DFT results

| Formula | Symmetry | System | Theory | Remark | Energy relative to the ferromagnetic start [meV per Fe atom] |
|---|---|---|---|---|---|
| tetragonal Fe2Si | P4/mmm | spins alternating (110) planes | r2SCAN-L | doubtful: it includes the strain energy of another functional's geometry | 68.18 |
| rhombohedral FeCdC2O6 | R-3 | no spin | WC | doubtful: it includes the strain energy of another functional's geometry | 845.0 |
| orthorhombic Pd5Fe3 | Cmmm | spins alternating (100) planes | PBEsol+SOC | doubtful: it includes the strain energy of another functional's geometry | 27.38 |
| triclinic FeS6F2 | P-1 | no spin | LDA | doubtful: it includes the strain energy of another functional's geometry | 616.9 |
| orthorhombic FeSr2BaO5 | Immm | no spin | SCAN+rVV10 | doubtful: it includes the strain energy of another functional's geometry | 1071 |
| orthorhombic FeLa3O6 | Cmc21 | spins alternating (001) planes | LAK | doubtful: it includes the strain energy of another functional's geometry | 8.20 |
| tetragonal AlZnFe2 | I4/mmm | no spin | HSE12 | doubtful: it includes the strain energy of another functional's geometry | 2032 |
| hexagonal GaInFe6B | P-6 | no spin | AM05 | doubtful: it includes the strain energy of another functional's geometry | 310.1 |
| Zr2Fe2GeSb | I-42d | no spin | LDA | doubtful: it includes the strain energy of another functional's geometry | -90.49 |
| cubic FeCaSrRaS6 | F-43m | spins alternating (111) planes | r²SCAN | doubtful: it includes the strain energy of another functional's geometry | 5.11 |
| tetragonal HgZnPd12Fe2 | I4/mmm | spins alternating (101) planes | r²SCAN | doubtful: it includes the strain energy of another functional's geometry | 170.8 |
| monoclinic HgFeO | C2/m | no spin | GGA-PBEsol | doubtful | 268.0 |
| orthorhombic GaAl3Fe12 | Imm2 | spins alternating (010) planes | r²SCAN | doubtful: it includes the strain energy of another functional's geometry | 303.1 |
| Fe8Si | I4/mmm | no spin | OFR2 | doubtful: it includes the strain energy of another functional's geometry | 59.21 |
| tetragonal InFe2Si | P4/mmm | spins alternating (100) planes | vdW-DF-cx | doubtful: it includes the strain energy of another functional's geometry | 12.38 |
| cubic Fe3Si | Fm-3m | no spin | rev-vdW-DF2 | doubtful: it includes the strain energy of another functional's geometry | 288.8 |
| tetragonal FeCs2BrF6 | I4/mmm | no spin | LDA+U | - | 2413 |
| tetragonal PtPdFe4B4 | P4/m | no spin | HISS | doubtful: it includes the strain energy of another functional's geometry | 1743 |
| monoclinic Ga3InFe2Se8 | C2 | no spin | WC | doubtful: it includes the strain energy of another functional's geometry | 1314 |